Simulation summary

## Np (space group No. 129), biaxially strained by +3.6% in the (001) plane, cell otherwise fixed
WC results
D(E) averaged from about 0.2 eV below to about 0.2 eV above E_F: 2.785 states/eV per atom
mean Fermi speed: 1.697 10⁵ m/s